Computed values

When bulk InP (F-43m) in which 3.12% of the indium sites are occupied by titanium (impurity density 6.1×10²⁰ cm⁻³) (periodic array of neutral dopants, at the undoped r2SCAN+rVV10 lattice, site symmetry -42m, no spin-orbit coupling) is calculated with TASK on r2SCAN geometries (remark: not checked against measurements; another form is close in energy, and other methods may prefer it; other states lie between the host-like edges), the calculated energy gap change due to doping, between the band edges of host character is 0.149 eV. We ran r2SCAN+rVV10 on tetragonal (P42/nmc) HfO2 with Sc on 12.5% of the cation sites and compensating vacancies on 3.12% of the O sites (clamped to the polar phase's (001) plane at -2% biaxial strain, in its own lowest orientation, one quasi-random Hf28Sc4O62 cell) (remark: this method missed its lab check) and found that its film energy relative to the polar orthorhombic phase (Pca2_1) film is 0.4 meV per formula unit. We ran r2SCAN+rVV10//rev-vdW-DF2 on the reaction C2H4* → CH2CH* + H* on Al-terminated Ni2Al3(10-11) (remark: the same calculation in rev-vdW-DF2 missed its lab check) and found that its transition-state energy relative to the adsorbed reactant is 1.41 eV and its transition-state energy relative to the gas-phase reactant is -0.36 eV. When the ligand transfer F* + TiCl4 → Cl* + TiFCl3, which hands Cl to a top Mg atom (originally bonded to 5 F) on MgF2(110) (1.58 nm² cell) is calculated with RPBE//r2SCAN+rVV10 (remark: not checked against measurements; the ligand ends on another atom), the reaction energy from the separated reactants to the separated products is 0.28 eV. We ran r2SCAN-D4//ωB97X-D3(BJ) on the gas-phase ligand exchange Ru(acac)2(CO)2 + BH3 → RuH(acac)(CO)2 + BH2OC(CH3)(CHC(CH3)(O)) (acac: acetylacetonate) (remark: not checked against measurements) and found that its singlet TS enthalpy at 298 K with respect to the isolated reactants (step 2 of 2) is -55.2 kJ/mol. We ran HISS on iron incorporated on the titanium sublattice in anatase TiO2 (space group I41/amd) (net spin 4 μB at charge 0 and 5 μB at charge -1) (remark: such values missed their lab check) and found that its luminescence band width at 0 K for capture of an electron by the defect with charge 0 is 0.66 eV. We ran TASK on H interstitial adjacent to the In-terminated InP(001)/Al2O3 interface (9.1 Å into the InP from interface 1, the upper cation-terminated (001) face of InP against Al2O3, bonded to 1 P at charge +1, bonded to 1 In at charge -1) (remark: one site in one model; its depth differs with its charge; the same calculation in HSE06 missed its lab check) and found that its ε(+1/-1) − E_VBM, InP is 1.10 eV. We ran rev-vdW-DF2 on solid Fe(C10H14O2)(CO)3 (C10H14O2 has SMILES CCCC(=O)OC1=CC=CCC1) (molecular crystal, space group P21/c, 4 formula units per primitive cell) and found that its average Fe-C bond distance is 1.950 Å, its shortest non-bonded O...C distance between molecules is 3.04 Å, its intermolecular d_min(H···H) is 2.18 Å, its shortest non-bonded O...H distance between molecules is 2.48 Å and its shortest non-bonded Fe...C distance between molecules is 4.34 Å. When H3PO4-mediated Sn–O bond scission in the SnO2 model cluster Sn(OH)F2-OSn(OH)3 in water (3 further explicit waters, etchant at 1 mol/L, a path on which the metal first binds the new group) is calculated with ωB97M-V/C-PCM//B3LYP-D4 (remark: this method missed its lab check; the change with temperature is unreliable; rough, as its top isn't a saddle; the metal has fewer neighbors than in many solids, so may react far more easily than its film; the metal may hold too few waters; ωB97M-V's barriers on metals are below measured ones; forms with a further bridge, which can be much lower, were left out), the common logarithm of the transition-state theory (TST) rate per bond per second in 1 molar etchant at 80 °C is 5.1 and the common logarithm of the transition-state theory (TST) rate per bond per second in 1 molar etchant at 160 °C is 6.5. When an ordered monolayer of the alcohol C12H26O (R-OH → RO* + ½ H2, R = dodecyl) on bare Rh(111) substrate (4.02 molecules per nm², 1 per cell) is calculated with optB88-vdW on rev-vdW-DF2 geometries (remark: not checked against measurements; noisy by about 0.05 eV), the work function of the bare surface is 5.46 eV. When the gas-phase protolysis Pt(CH3)3Cp + N2H4 → Pt(NH2NH)(CH3)3 + CpH is calculated with ωB97X-D3(BJ), the Pt–C interatomic distance for the bond that reacts in the first reactant is 2.32 Å, the MBO(Pt–C) for the reacting bond in the first reactant is 1.37, the Pt partial charge in the first reactant (Hirshfeld scheme) is 0.49 e, the d(H–N) of the reacting bond in the second reactant is 1.02 Å and the Mayer bond order (MBO) of the reactive H–N bond in the second reactant is 0.99. When the aqueous cleavage of the Si-C bond of Si(OH)3-C6H5 (a cluster model of a low-k film, as made or after a plasma) by water (3 further explicit waters, in pure water, direct path with no adduct) is calculated with LC-ωPBE-D3(BJ)/SMD//B3LYP-D4 (remark: this method missed its lab check), the Gibbs free energy of the reactant complex relative to the separated reactants at 25 °C is 8.3 kJ/mol, the Gibbs energy barrier ΔG‡ from separated reactants, Si-O forming and Si-C breaking with 4 H transfers, 25 °C is 166.7 kJ/mol and the Gibbs energy ΔG of the post-reactive complex relative to the reactants at infinite separation (25 °C) is -78.3 kJ/mol. When a Ge vacancy with added 2 H near the interface of pseudomorphic Si0.5Ge0.5 on Si(001) (3.5 Å into the Si0.5Ge0.5 from interface 1) is calculated with r²SCAN (remark: one site in one model; a nearby site is lower; a lower state of another sort isn't counted; not checked against measurements), the binding energy (positive if bound) relative to 2 separate atoms of interstitial H 8.1 Å into the Si0.5Ge0.5 (Fermi level at the VBM of Si0.5Ge0.5) is 4.25 eV. We ran HSE on the nitrogen-silicon pair (N_O–Si_La) in hexagonal La2O3 (charge +3, spin 1/2, on the O site with 4 La at a mean 2.39 Å, about C1 symmetry, nucleus: O with 1 Si at 1.64 Å and 3 La at 2.43 to 2.59 Å, 2.75 Å from the atom with the most spin) and found that its ¹⁷O isotropic hyperfine coupling constant is -4.12 MHz, its uniaxial hyperfine constant b of the oxygen-17 nucleus (A∥ = a + 2b) is -2.77 MHz, its nuclear quadrupole coupling constant of ¹⁷O is -2.24 MHz, its electric field gradient asymmetry parameter is 0.49, its net spin within the atom's Voronoi cell is 0.015 electrons and its site-projected net spin of s character (PAW sphere) is 0.001 electrons. When an As vacancy near the interface of HfO2 on In-terminated InAs(001) (1.9 Å into the InAs from interface 1, the upper cation-terminated (001) face of InAs against HfO2, at a site bonded to 4 In) is calculated with HISS (remark: one site in one model; one charge is only metastable; includes a wider rearrangement of the stack; not converged with the cell's size; the same calculation in HSE06 missed its lab check), the ε(+1/-1) − E_VBM, InAs is 0.85 eV, the ε(0/-1) − E_VBM, InAs is 0.73 eV, the ε(-1/-2) − E_VBM, InAs is 1.38 eV, the ε(-1/-3) − E_VBM, InAs is 1.26 eV, the ε(-2/-3) − E_VBM, InAs is 1.14 eV and the ε(-3/-4) − E_VBM, InAs is 2.30 eV. We ran HSE on rhenium incorporated on the aluminum sublattice in ordered Ga0.875Al0.125As (space group F-43m) (an ordered alloy) and found that its r_min(Re–As), charge state q = +1 is 2.40 Å, its Δr(Re) from the lattice site, q = +1 is 0.02 Å, its r_min(Re–As), charge state q = 0 is 2.39 Å and its Δr(Re) from the lattice site, q = 0 is 0.01 Å.